compound, case, functional, result
GaN (gallium nitride), "As-Be pair (As_N–Be_Ga), charge +1, atom: As with 1 Be at 2.21 Å, 1 N at 2.22 Å and 3 Ga at 2.30 to 2.50 Å, part of the defect", r2SCAN, ground-state q_Bader(As) -0.48 e
GaAs (gallium arsenide), "Cu-vacancy pair (Cu_Ga–Va_As), charge +1, atom: As with 1 Cu at 2.30 Å and 3 Ga at 2.41 to 2.44 Å, 2.3 Å from the defect", r2SCAN, ground-state q_Bader(As) -0.60 e; Bader charge difference Δq of As (defective minus pristine crystal) 0.07 e